Calculated properties

## gas-phase protolysis PtH2(CH3)Cp + H2 → PtH3Cp + CH4
r²SCAN-D4 on a saddle from the learned potential OrbMol-v2 results
remark: not checked against measurements; DFT didn't confirm this saddle
transition-state electronic energy relative to the separated reactants (singlet path): 311.7 kJ/mol

## gas-phase ligand exchange between WO(CH$_3$)Cl$_3$ and Al(CH$_3$)$_3$ to form WO(CH$_3$)$_2$Cl$_2$ and Al(CH$_3$)$_2$Cl
ωB97M-V on a saddle from the learned potential OrbMol-v2 results
remark: not checked against measurements; DFT didn't confirm this saddle
transition-state electronic energy relative to the separated reactants (singlet path, step 1 of 2): -36.4 kJ/mol

## gas-phase ligand exchange TiCpCl3 + AlH3 → TiHCl3 + AlH2Cp
PW6B95-D3(BJ) on a saddle from the learned potential OrbMol-v2 results
remark: not checked against measurements; DFT didn't confirm this saddle
transition-state electronic energy relative to the separated reactants (singlet path, step 2 of 2): -9.4 kJ/mol

## bimolecular oxidative-addition reaction between Ir(CH$_2$CHCH$_2$)(CO)$_3$(g) and SiH$_4$(g) producing IrH(CH$_2$CHCH$_2$)(SiH$_3$)(CO)$_3$(g)
PW6B95-D3(BJ) on a saddle from the learned potential OrbMol-v2 results
remark: not checked against measurements; DFT didn't confirm this saddle
transition-state electronic energy relative to the separated reactants (singlet path): 39.8 kJ/mol